Calculated properties

Crystal; Space group; System; Theory; Remark; Result
wurtzite AlN; P63mc; Sb on N's site, charge +3, spin 3/2, about C3v symmetry, nucleus: N with 4 Al at 1.83 to 1.92 Å, 3.17 Å from the atom with the most spin, mean of 6 alike; r2SCAN on HSE06 geometries; "the ground state is unsure; in a test radical the isotropic part was over 25% off the all-electron value"; "isotropic ¹⁴N hyperfine coupling a 4.14 MHz; axial ¹⁴N hyperfine coupling b (A∥ = a + 2b) 1.63 MHz"
zinc blende GaP; -; Si incorporated on the Ga sublattice next to Te incorporated on the P sublattice, charge 0, C3v symmetry, local vibrational mode: the 2nd highest of 3, mostly of atoms other than the defect's Si, 2-fold degenerate, in a phonon gap; HSE06 at r2SCAN's lattice; its lab check passed, but had no case like this; harmonic wavenumber (64-site cell, one k-point) 326 cm-1
ZrSSe on SnSe₂ with the Se plane at the interface (Se-Zr-S upward), sliding from AbC AcB to AbC BaC stacking; -; sites lettered from the bottom, anions in capitals, strained to a common lattice; optB86b-vdW; "not checked against measurements; sensitive to the choice of valence shells"; "interlayer binding energy (in AbC BaC stacking) 21.37 meV/Å²; sliding barrier (out of AbC BaC stacking) 20.04 meV per unit cell; sliding barrier per area (out of AbC BaC stacking) 1.632 meV/Å²; sliding barrier (out of AbC AcB stacking) 8.77 meV per unit cell; peak interlayer shear stress (out of AbC BaC stacking) 351 MPa"
a shorted capacitor of wurtzite Al0.86B0.14N (0001) between N-ended NbN(111) electrodes; -; 8 cation planes thick, ordered alloy with zigzag chains of the rarer cation, rock-salt NbN strained to fit the film, single domain; LDA on r2SCAN+rVV10 geometries; "the same calculation in HSE06 missed its lab check; an electrode reconstructed; an interface reacted"; "electron barrier (interface that the polarization points away from) 3.15 eV; electron barrier (interface that the polarization points toward) 2.20 eV; hole barrier (interface that the polarization points away from) 0.94 eV; hole barrier (interface that the polarization points toward) 1.89 eV"
SiO₂(101) (α-cristobalite, 4.9 single silanols/nm²); -; reaction OH* + phenol → OPh* + H2O (surface group's replacement), 1.63 nm² cell; HSE06-D3(BJ)//r2SCAN+rVV10; not checked against measurements; "adsorption energy before reaction (negative if bound) -1.01 eV; reaction energy (from the separated reactants to the separated products) -0.12 eV; reaction energy (from the separated reactants to the separated products, at the best site found) -0.23 eV; reaction energy (from the separated reactants to the adsorbed products, before desorption) -0.52 eV; desorption energy of the gaseous product 0.40 eV"
MoSi₂; I4/mmm; Mo-Si divacancy; r²SCAN; "this method missed its lab check on diffusion in compounds; uses lower magnetic states in which it wasn't relaxed; may not be converged with the cell's size"; effective formation energy (stoichiometric crystal at 300 °C) 3.98 eV
the gas-phase oxidative addition Ir(C2H4)(acac) + CH4 → IrH(C2H4)(acac)(CH3); -; acac: acetylacetonate; transition-state theory with Eckart tunneling on PW6B95-D3(BJ)//ωB97X-D3(BJ); "the same calculation in ωB97M-V missed its lab check on rates; in ωB97M-V at 300 °C it's limited by collisions, so only an upper bound; overstated, as the saddle lies below the reactants; may be far slower at low pressure"; "log10 of the rate constant in cm³ molecule⁻¹ s⁻¹ (100 °C, high-pressure limit) -9.2; log10 of the rate constant in cm³ molecule⁻¹ s⁻¹ (200 °C, high-pressure limit) -9.2; log10 of the rate constant in cm³ molecule⁻¹ s⁻¹ (300 °C, high-pressure limit) -9.2; log10 of the rate constant in cm³ molecule⁻¹ s⁻¹ (400 °C, high-pressure limit) -9.2"
diamond-cubic Ge; Fd3̄m; Ga at a substitutional site next to Sb at a substitutional site, at the measured lattice, charge 0, atom: Sb with 1 Ga at 2.61 Å and 3 Ge at 2.61 Å, part of the defect; PBEsol ΔSCF on r2SCAN geometries; "such values missed their lab check, which had only other elements; one k-point can split like atoms by about 0.3 eV"; core-level Sb 3d binding-energy shift (relative to Sb on Ge's site at charge +1) -0.42 eV
diamond cubic Si; Fd-3m; Te on Si's site, neutral, 1e20 defects/cm³; PBEsol (partly with r2SCAN force constants) + T-matrix and Boltzmann transport; "the same calculation in r2SCAN missed its lab check; rough, as its electronic state depends on the k-points; sensitive to a small gap between the defect's levels"; "lattice thermal conductivity at 300 K (free paths limited by boundaries to 20 nm) 11.2 W/(m K); lattice thermal conductivity at 300 K (free paths limited by boundaries to 100 nm) 18.8 W/(m K); lattice thermal conductivity at 300 K (free paths limited by boundaries to 1000 nm) 26.0 W/(m K)"
hcp Ru Σ13 (314̄0)[0001] symmetric tilt grain boundary containing Ge; -; one solute atom per 0.83 nm²; r²SCAN; "only its sign was checked against measurements; the host has moments that may be an artifact"; "Rice-Wang change in the work of separation per solute atom (negative if embrittling) (solute at its most stable site on either fracture surface) -1.13 eV; change in the work of separation per area (solute at its most stable site on either fracture surface) -0.22 J/m²"
bare Pt(111); -; ordered monolayer of the carboxylic acid C13H26O2 (R-COOH → RCOO* + ½ H2, R = dodecyl), 4.28 molecules per nm², 2 per cell; rev-vdW-DF2; not checked against measurements; "reaction energy per molecule (from the uncoated surface and the gas, negative if favourable) -1.23 eV; reaction energy per area (from the uncoated surface and the gas, negative if favourable) -5.3 eV/nm²; work function of the uncoated surface 5.99 eV"
monoclinic ZrO₂; -; C incorporated on the O sublattice next to C incorporated on the O sublattice, charge +1, spin 1/2, on the O site with 3 Zr at a mean 2.09 Å and the O site with 3 Zr at a mean 2.09 Å, about C1 symmetry, nucleus: Zr with 5 O at 2.09 to 2.20 Å and 2 C at 2.24 to 2.33 Å, 2.33 Å from the atom with the most spin; PBEsol on HSE06 geometries; not checked against measurements; quadrupole coupling eQVzz/h of ⁹¹Zr 32.8 MHz
α-Ga₂O₃; R3̄c; Ag interstitial; r²SCAN; -; "Bader charge of the Ag atom (defect charge +4) 1.33 e; Bader charge of the Ag atom (defect charge +3) 1.16 e; Bader charge of the Ag atom (defect charge +2) 0.87 e; Bader charge of the Ag atom (defect charge +1) 0.55 e"
hydroxylated monoclinic-phase HfO₂(001) at 7.6 bridging OH per nm²; -; "reaction O-H* + O-GaMe2* → (O)2GaMe* + CH4 (later ligand exchange; following O-H* + GaMe3 → O-GaMe2* + CH4; the grafted Ga is bonded to two O of the surface), 1.06 nm² cell"; rev-vdW-DF2//r2SCAN+rVV10; "not checked against measurements; may be largely strain"; "reaction energy (to the separated products) 0.32 eV; reaction energy (to the adsorbed products, before desorption) 0.11 eV; desorption energy of the gaseous product 0.22 eV"
reaction SiCl₄* → SiCl₃* + Cl* on Si-terminated MnP-type RhSi(011) (axes b < a < c) precovered with 10.1 F per nm²; -; 1.58 nm² cell; harmonic transition-state theory on RPBE//rev-vdW-DF2; "the layer has a lower arrangement that the search missed; the saddle has no imaginary mode on a rigid slab; the surface itself rearranges; counts from the reactant's rearranged layer; the top may be too high, as its layer is in a higher form than the reactant's; may include a further rebuilding of the surface; the saddle is mainly another motion than the bond's breaking; may be too fast, as any rise to the separated fragments isn't counted"; log10 of the reaction probability per collision from the gas (300 °C, if the layer doesn't block it) -30.3
elementary step SiH₃Cl* → SiH₃* + Cl* on the F-precovered (5.1 per nm²) Si-terminated PtSi(011) surface, axes b < a < c; -; 1.58 nm² cell; harmonic transition-state theory on r2SCAN+rVV10//rev-vdW-DF2; "the same calculation in rev-vdW-DF2 missed its lab check on clean surfaces' barriers; the surface itself rearranges; the layer rearranges into a higher form than its reference, and a lower one may exist"; log10 of the backward rate constant in s⁻¹ (300 °C, per site at unit coverages) 0.7
Cl-adsorbed β-Si₃N₄(0001) (rearranged, initially bare, 9.3 atoms/nm²); -; reaction Cl(g) → Cl(surface), 1.50 nm² cell; RPBE//r2SCAN+rVV10; "not checked against measurements; a rebuilt layer, which a real surface needn't reach; its edge-sharing tetrahedra may be unusually reactive"; mean reaction energy (from zero up to this coverage) -2.53 eV
the reactant complex of the gas-phase protolysis RuO(NH2)2F2 + NH3 → RuO(NH2)3F + HF; -; singlet; r2SCAN-D4//ωB97X-D3(BJ); not checked against measurements; enthalpy at 298 K relative to the separated reactants -25.4 kJ/mol
Ta₅N₆; P6₃/mcm; Sn incorporated on the Ta sublattice, the lowest of the inequivalent sites; r²SCAN; -; "Bader charge of Sn 2.28 e; magnetic moment of Sn 0 μB; relaxation volume 3.8 Å³; shortest Sn-N distance 2.14 Å"
the reaction Rh(CH2CHCH2)3(g) + 17/2 O3(g) → Rh(s) + 9 CO2(g) + 15/2 H2O(g); -; -; RPBE//rev-vdW-DF2; this method missed its lab check, putting depositions too far uphill; "electronic reaction energy -66.11 eV; reaction free energy with each gas at 1 bar (200 °C) -70.31 eV; reaction free energy with each gas at 1 bar (300 °C) -71.27 eV; reaction free energy with each gas at 1 bar (400 °C) -72.21 eV"
splitting of the B–O bond of B(OH)₂-OSi(OH)₃ (a molecular model of borosilicate glass) on reaction with HF in water; -; no further explicit waters, etchant at 1 mol/L, associative path; PBE0-D3(BJ)/SMD//B3LYP-D4; this method missed its lab check; "Gibbs energy of the reactant complex relative to the separated reactants (25 °C) 3.7 kJ/mol; Gibbs energy of the first intermediate relative to the separated reactants (adduct, 25 °C) 72.5 kJ/mol; Gibbs energy of the second transition state relative to the separated reactants (H transfer, 25 °C) 88.1 kJ/mol; Gibbs energy of the second intermediate relative to the separated reactants (adduct, 25 °C) 6.3 kJ/mol; Gibbs energy of the third transition state relative to the separated reactants (B-O breaks and H transfer, 25 °C) 97.7 kJ/mol; Gibbs energy of the product complex relative to the separated reactants (25 °C) -9.0 kJ/mol"
wurtzite GaN; P63mc; Mn on Ga's site next to interstitial N, charge 0, spin 5/2, about C1 symmetry, nucleus: Ga with 4 N at 1.91 to 1.98 Å, 3.36 Å from the atom with the most spin; DD-PBE0 on HSE06 geometries; "a state with opposed spins is lower; not HSE06's ground state"; "quadrupole coupling eQVzz/h of ⁶⁹Ga 39.8 MHz; net spin on the atom (in its Voronoi cell) 0.033 electrons"
gaseous Cr(CO)5(CNMe); -; name: pentacarbonyl(methyl isocyanide)chromium; binary-encounter-Bethe (BEB) theory on Hartree-Fock orbitals with an ωB97M-V threshold; "not checked against measurements; its ionization threshold is unsure"; "total electron-impact ionization cross section at 50 eV 19.4 Å²; total electron-impact ionization cross section at 70 eV 21.8 Å²; total electron-impact ionization cross section at 100 eV 22.4 Å²; total electron-impact ionization cross section at 200 eV 19.3 Å²; total electron-impact ionization cross section at 500 eV 12.1 Å²; total electron-impact ionization cross section at 1000 eV 7.58 Å²"
nonpolar o-phase (Pbcn) Hf₀.₅Zr₀.₅O₂ (111) film with 2 layers of metal ions and vacuum on both sides; -; indexed on a 4.9 × 5.7 × 5.2 Å cell, Hf and Zr in alternate planes, bare; r2SCAN+rVV10; "not checked against measurements; it may have no barrier to the lower form; only metastable"; "surface stress along the cell's 7.18 Å edge (positive if tensile) 2.77 N/m; surface stress perpendicular to the cell's 7.18 Å edge (positive if tensile) 2.54 N/m; magnitude of the shear surface stress along the cell's 7.18 Å edge 1.27 N/m"